First-principles data

Within r²SCAN, Co16Ru47Zn (#8) is found to have a shear modulus of 154 GPa and a Young's modulus of elasticity of 391 GPa.

Within r2SCAN+rVV10, Ta6Mo (#12) is found to have an average volume per atom of 18 Å³/atom.

TaCd7Sn8Sb8As8 (P1) was studied in r2SCAN+rVV10, where its crystallographic density Dx equals 5.84 g/cm3, its E_hull (compound itself excluded from the hull) equals 111 meV atom⁻¹, its E_coh per atom equals 2.92 eV atom⁻¹ and its N(EF) equals 0.16 per eV per atom.

η-Nb3Fe3N was studied in r2SCAN+rVV10, where its heat of formation equals -0.5 eV atom⁻¹.

A (010)-oriented surface of beta-NaFeO2-type LGSe was studied in r²SCAN, where its γ_surf equals 0.4 J/m².

Within r2SCAN+rVV10, a (11-20)-oriented surface of 6H-silicon carbide (#186) (atoms: as cut) is found to have a VBM depth below vacuum (semi-local functional) of 6.01 eV and an electron affinity (semilocal DFT) of 3.66 eV. Measurements on SiC (6H, P63mc) find an electron affinity of 3.45 eV. Measurements on SiC (cubic, F-43m) find an ionisation energy of 7 eV (photoemission threshold).

Mg2Pd3Sb (#164) was studied in r²SCAN, where its shear modulus equals 36 GPa and its Young's modulus of elasticity equals 99 GPa.

The (010) surface of Os2Pt (Cmcm) was studied in r²SCAN, where its γ_surf equals 2.1 J/m².

Ho2NiAl8 (#123) was studied in r²SCAN, where its shear modulus equals 74 GPa and its Young's modulus of elasticity equals 176 GPa.

Within r²SCAN, B at an interstitial site in Nb10Ge7 (#162) (remark: with one Ge atom pushed out of its site) is found to have an excess volume of the cell with one added B atom over the pristine cell of 2.7 Å³.

Within r²SCAN, YPd3S4 (Pm-3n) is found to have a computed bandgap energy of 0.0 eV.

A neutral Sc vacancy defect in Sc6Rh2Sn (#71) was studied in r²SCAN, where its change in net spin moment caused by a single vacancy equals 0.00 μB.

ZnIn2GeN4 (Pmn21) was studied in r²SCAN, where its crystallographic density Dx equals 6.58 g/cm3, its E_hull (compound itself excluded from the hull) equals 22 meV atom⁻¹ and its E_coh per atom equals 3.86 eV atom⁻¹.

Within r²SCAN, LiTaSiO5 (#14) (remark: with most of the surface rearranged) is found to have an elongation of the Wulff shape of 1.01, an equilibrium crystal shape (ECS) flatness of 1.05, a relative area of the most exposed facet family in the Wulff construction of 34 %, a Wulff-shape surface energy Σγ_hkl A_hkl/ΣA_hkl of 1.17 J/m², an energy of formation of a 5 nm nanocrystal of -2.871 eV atom⁻¹ and a Wulff shape sphericity Ψ of 0.91.

L10 iron platinum was studied in r²SCAN, where its shear modulus equals 89 GPa and its Young's modulus of elasticity equals 234 GPa.

Within r2SCAN+rVV10, Bi7WAs8S24 (#1) is found to have a shear modulus of 18 GPa and a Young's modulus of elasticity of 48 GPa.

CaAg2In (Fm-3m) was studied in r²SCAN, where its shear modulus equals 20 GPa and its Young's modulus of elasticity equals 53 GPa.

Within r2SCAN+rVV10, Ga3Tc(NO2)4(NO3)16 (#82) is found to have a magnetic moment per atom of 0.0 Bohr magnetons per atom.

Within r2SCAN0, Ba16Zr7VO32 (#123) (remark: the magnetic order is undecided) is found to have a maximum local moment m_max of 0.80 μB and a magnetisation μ0M of 0.01 T.

Within r²SCAN, the (001) surface of Mn5GeB2 (I4/mcm) is found to have a ΔE_O* (r2SCAN) of -1.08 eV, a ΔE_N* (r2SCAN) of -1.55 eV and a r2SCAN-calculated ΔΔE_ads(N − O) of -0.473 eV.

Within r²SCAN, Mg2Ir3Si (#166) is found to have a crystallographic density Dx of 11.66 g/cm3, an E_hull (compound itself excluded from the hull) of 83 meV atom⁻¹ and a N(EF) of 0.74 per eV per atom.

Within r2SCAN+rVV10, CaYBiS4 (#10) is found to have a computed bandgap energy of 1.3 eV.

Within DD-RSH-CAM with spin-orbit coupling, Ba6La2Ga4O15 (#9) is found to have a computed DD-RSH-CAM minimum direct gap minus fundamental gap of 0.00 eV.

YCoIn5 (#123) was studied in r²SCAN, where its magnetic moment per atom equals 0.0 Bohr magnetons per atom.

Within r²SCAN, SnRe2O8 (#164) is found to have a bulk elastic modulus of 17 GPa.

A neutral Ag vacancy in Ag2O3 (Fdd2) was studied in r²SCAN, where its change in net spin moment caused by a single vacancy equals 1 μB.

Zn4CoFe4Rh3O16 (C2/m) was studied in HSE, where its heat of formation equals -1.5 eV atom⁻¹.

Within r²SCAN, YAlSe3 (Pm) is found to have a crystallographic density Dx of 4.12 g/cm3, an E_hull (compound itself excluded from the hull) of 16 meV atom⁻¹ and an E_coh per atom of 4.65 eV atom⁻¹.

Within r²SCAN, La2SeF4 (#166) is found to have an average volume per atom of 17 Å³/atom.

LiNi6Si4 (#187) was studied in r²SCAN, where its heat of formation equals -0.5 eV atom⁻¹.

Ba2Sr5B4S13 (#15) was studied in r2SCAN+rVV10, where its shear modulus equals 24 GPa and its Young's modulus of elasticity equals 60 GPa.

Within r2SCAN+rVV10, CaZn(CO3)2 (R-3) is found to have an elongation of the Wulff shape of 1, an equilibrium crystal shape (ECS) flatness of 1.3, a relative area of the most exposed facet family in the Wulff construction of 76 %, a Wulff-shape surface energy Σγ_hkl A_hkl/ΣA_hkl of 0.69 J/m², an energy of formation of a 5 nm nanocrystal of -1.986 eV atom⁻¹ and a Wulff shape sphericity Ψ of 0.88.